r²SCAN run on Pt₄Ba₂Si (R3m, rhombohedral) finished: energy relative to competing phases = -23 meV atom⁻¹